First-principles data

Formula; Space group; System; Theory; Remark; Result; observed
SrSi2-type BaSi₂; -; Ni on the Si site, substituted fraction x = 1/16; r2SCAN; -; "cell parameter a 6.711 Å; mean dopant-site bond length (CN = 3) 2.312 Å; volumetric strain based on volume per atom -1.302 %"; -
C40 MoSi₂; -; Ge on the Mo site, substituted fraction x = 1/9; r2SCAN; -; "cell parameter a 4.633 Å; unit-cell edge length c 6.565 Å; volumetric strain based on volume per atom 2.065 %"; -
Ti₂Mo₄Si₅; C2/c; -; r2SCAN; -; "cell parameter a 9.219 Å; length of lattice vector b 16.34 Å; unit-cell edge length c 5.033 Å"; -
MgBiO3; R3; Li substituting for Mg (site 1 of 2), 1 in 8; r2SCAN; -; "cell parameter a 5.544 Å; unit-cell edge length c 14.18 Å; mean dopant-site bond length (CN = 6) 2.260 Å; volumetric strain based on volume per atom -0.206 %"; -
Pd3InAs; P1; Ag substituting for In (site 1 of 2), 1 in 6; PBEsol; -; "cell parameter a 4.177 Å; length of lattice vector b 5.540 Å; unit-cell edge length c 7.538 Å; mean dopant-site bond length (CN = 11) 2.826 Å; volumetric strain based on volume per atom -0.721 %"; -
Cs2WOBr5; I4mm; -; r2SCAN; -; "cell parameter a 7.495 Å; unit-cell edge length c 10.96 Å; theoretical density 4.665 g/cm³; avg. NN distance rNN 2.654 Å; mean nearest-neighbour distance of Br 2.591 Å"; -
Cd2SeTe; P4/nmm; Ga substituting for Cd (next to 1 Se and 5 Te), 12.5% Ga; r2SCAN+rVV10; -; "cell parameter a 4.124 Å; unit-cell edge length c 11.81 Å; mean dopant-site bond length (CN = 6) 2.955 Å; volumetric strain based on volume per atom -1.019 %"; -
NaPS3; P21/m; Se substituting for S (site 1 of 5), 1 in 24; HSE06; -; "cell parameter a 6.868 Å; length of lattice vector b 8.048 Å; unit-cell edge length c 9.149 Å; ⟨dNN⟩ at the dopant site 2.140 Å; volumetric strain based on volume per atom 0.003 %"; -
Pb₃Zn₂S₅; C2/m; -; r2SCAN; -; "cell parameter a 15.51 Å; length of lattice vector b 4.128 Å; unit-cell edge length c 10.15 Å"; -
Ta5W2CN6; P3m1; Nb substituting for Ta (site 3 of 5), 20% Nb; r2SCAN; -; "cell parameter a 2.940 Å; unit-cell edge length c 20.03 Å; mean dopant-site bond length (CN = 6) 2.251 Å; volumetric strain based on volume per atom 0.090 %"; -
NiCo₃; Pm-3m; -; r2SCAN; -; "cell parameter a 3.497 Å; theoretical density 9.146 g/cm³; avg. NN distance rNN 2.473 Å; average distance from Ni to its 12 nearest neighbors 2.473 Å"; -
K5LiSb2; R-3m; -; PBEsol; -; "cell parameter a 5.921 Å; unit-cell edge length c 29.02 Å; theoretical density 2.521 g/cm³; avg. NN distance rNN 3.224 Å; mean nearest-neighbour distance of Sb 2.631 Å"; -
Ba₂LaRuO₆; P-1; Ra on the La site, substituted fraction x = 1/4; PBEsol; not the ground state; "cell parameter a 5.951 Å; length of lattice vector b 5.978 Å; unit-cell edge length c 6.093 Å; mean dopant-site bond length (CN = 6) 2.538 Å; volumetric strain based on volume per atom 1.990 %"; -
Ba₂SrIn; P4mm; Ca on the Ba site (12-fold site), substituted fraction x = 1/16; r2SCAN; -; "cell parameter a 4.206 Å; unit-cell edge length c 11.09 Å; mean dopant-site bond length (CN = 12) 4.430 Å; volumetric strain based on volume per atom -1.456 %"; -
C15 ZrCo₂; Fd-3m; -; r2SCAN; -; cell parameter a 6.840 Å; a = 6.9 Å (C15)
CdZnSe₂; I-42d; S on the Se site, substituted fraction x = 1/16; r2SCAN; -; "cell parameter a 5.909 Å; unit-cell edge length c 11.62 Å; mean dopant-site bond length (CN = 4) 2.463 Å; volumetric strain based on volume per atom -0.854 %"; -
W₄MoSi₁₀; Immm; -; r2SCAN; -; "cell parameter a 3.211 Å; length of lattice vector b 7.807 Å; unit-cell edge length c 16.07 Å"; -
Co₂Pd₃Ni; Cm; Cu on the Ni site, substituted fraction x = 1/6; r2SCAN; doubtful: the cells may differ in a second way, such as a distortion that only some of them made, so their differences needn't come from the stated change; "cell parameter a 13.47 Å; length of lattice vector b 2.691 Å; unit-cell edge length c 4.614 Å; mean dopant-site bond length (CN = 12) 2.642 Å; volumetric strain based on volume per atom 0.556 %"; -
Zr₃O; P6₃22; Ni on the Zr site, substituted fraction x = 1/18; r2SCAN; -; "cell parameter a 5.653 Å; unit-cell edge length c 5.159 Å; mean dopant-site bond length (CN = 2) 2.582 Å; volumetric strain based on volume per atom -0.908 %"; -
D022 NbPd₃; -; In on the Nb site, substituted fraction x = 1/9; r2SCAN; -; "cell parameter a 3.917 Å; unit-cell edge length c 8.002 Å; mean dopant-site bond length (CN = 12) 2.835 Å; volumetric strain based on volume per atom 0.504 %"; -
ZrNiB₄; Cmmm; Co on the Ni site, substituted fraction x = 1/4; r2SCAN; -; "cell parameter a 7.131 Å; length of lattice vector b 9.105 Å; unit-cell edge length c 3.260 Å; mean dopant-site bond length (CN = 10) 2.192 Å; volumetric strain based on volume per atom -0.495 %"; -
Ta₄AlSi; P4/mcc; Nb on the Ta site, substituted fraction x = 1/16; r2SCAN; -; "cell parameter a 6.250 Å; unit-cell edge length c 5.094 Å; mean dopant-site bond length (CN = 5) 2.698 Å; volumetric strain based on volume per atom 0.133 %"; -
Si5CGe4; I-4; V substituting for Si (next to 1 C), 1 in 15; r2SCAN; -; "cell parameter a 8.375 Å; unit-cell edge length c 5.289 Å; ⟨dNN⟩ at the dopant site 2.008 Å; volumetric strain based on volume per atom 0.455 %"; -
SrPtZn; P-6m2; Ni on the Zn site, substituted fraction x = 1/8; r2SCAN; -; "cell parameter a 4.320 Å; unit-cell edge length c 4.343 Å; mean dopant-site bond length (CN = 3) 2.453 Å; volumetric strain based on volume per atom -1.085 %"; -
Ba6Bi3O2; I4/mmm; -; r2SCAN; -; "cell parameter a 5.342 Å; unit-cell edge length c 28.55 Å"; -
BaMgZn₂Al₂; P-3m1; Ga on the Zn site, substituted fraction x = 1/8; r2SCAN; -; "cell parameter a 4.469 Å; unit-cell edge length c 7.934 Å; mean dopant-site bond length (CN = 3) 2.605 Å; volumetric strain based on volume per atom 0.110 %"; -
Au4Ag7Sb; C2/m; -; r2SCAN; -; "cell parameter a 9.292 Å; length of lattice vector b 4.166 Å; unit-cell edge length c 11.87 Å"; -
Sr₅Mg₄Zn; P4/mmm; Ga on the Zn site, substituted fraction x = 1/4; r2SCAN; -; "cell parameter a 4.057 Å; unit-cell edge length c 21.36 Å; mean dopant-site bond length (CN = 8) 3.391 Å; volumetric strain based on volume per atom 0.011 %"; -
MgZr2; C2/m; Na substituting for Zr, 1 in 24; r2SCAN; -; "cell parameter a 5.601 Å; length of lattice vector b 3.223 Å; unit-cell edge length c 8.044 Å; mean dopant-site bond length (CN = 12) 3.238 Å; volumetric strain based on volume per atom 0.099 %"; -
Rh₃Ni₄; I4/mmm; -; r2SCAN; -; "cell parameter a 2.614 Å; unit-cell edge length c 24.94 Å; theoretical density 10.59 g/cm³; avg. NN distance rNN 2.519 Å; separation of the closest pair of atoms 2.475 Å"; -
Sc₄ZrCu₅; P4/mmm; -; r2SCAN; -; "cell parameter a 3.224 Å; unit-cell edge length c 16.38 Å"; -
YbFe₂Ge₂; I4/mmm; -; r2SCAN; -; "cell parameter a 3.898 Å; unit-cell edge length c 10.92 Å"; a = 3.924, c = 10.503 Å (CeAl2Ga2 type)